First-principles data

Ti2Sn3 (Cmce)
functional: r2SCAN
bulk modulus: 95 GPa

monoclinic AgHg2GaSe4 (Cm, no. 8)
functional: r2SCAN+rVV10
bulk modulus: 46 GPa

monoclinic Mg3Ga2P4 (C2/c, no. 15)
functional: r2SCAN+rVV10
bulk modulus: 53 GPa

Ta2Cu (I4/mcm)
functional: r2SCAN
bulk modulus: 213 GPa

orthorhombic RbGd2CuS4 (Cmcm, no. 63)
functional: r2SCAN
bulk modulus: 56 GPa

orthorhombic CaPt3O6 (Cmmm, no. 65)
functional: r2SCAN
bulk modulus: 207 GPa

monoclinic CaMg5O6 (C2/m, no. 12)
functional: r2SCAN
bulk modulus: 154 GPa

Sc2PtGe (P21/m)
functional: r2SCAN
bulk modulus: 112 GPa

In3Si23 (Pm-3n)
functional: r2SCAN
bulk modulus: 87 GPa

PrCuCd (P-62m)
functional: r2SCAN
bulk modulus: 68 GPa

orthorhombic CaPtIn (Pnma, no. 62)
functional: r2SCAN
bulk modulus: 82 GPa

orthorhombic Ba2CuO3 (Immm, no. 71)
functional: r2SCAN+rVV10
bulk modulus: 96 GPa

tetragonal niobium tetratelluride (P4/ncc, no. 130)
functional: r2SCAN+rVV10
bulk modulus: 42 GPa

hexagonal CaLaZn10 (P6/mmm, no. 191)
functional: r2SCAN
bulk modulus: 77 GPa

monoclinic SrNi4O8 (C2/m, no. 12)
functional: r2SCAN+U
bulk modulus: 93 GPa

monoclinic ordered Mg0.8Zn0.2O (C2/m, no. 12)
functional: r2SCAN+rVV10
bulk modulus: 175 GPa

orthorhombic NdIrGe (Pnma, no. 62)
functional: r2SCAN
bulk modulus: 124 GPa

MnFe4SiB2 (I4/mcm)
functional: r2SCAN
bulk modulus: 205 GPa

monoclinic Co7Ga3 (C2/m, no. 12)
functional: r2SCAN
bulk modulus: 184 GPa

monoclinic Mg3Ir2P2 (C2/m, no. 12)
functional: r2SCAN
bulk modulus: 81 GPa

monoclinic Na2CdGe2S6 (Cc, no. 9)
functional: r2SCAN+rVV10
bulk modulus: 29 GPa

monoclinic sodium hexatitanate (C2/m, no. 12)
functional: r2SCAN+rVV10
bulk modulus: 132 GPa

monoclinic KCrSnS4 (Pm, no. 6)
functional: r2SCAN
bulk modulus: 38 GPa

orthorhombic SmInS3 (Pmc2_1, no. 26)
functional: r2SCAN
bulk modulus: 74 GPa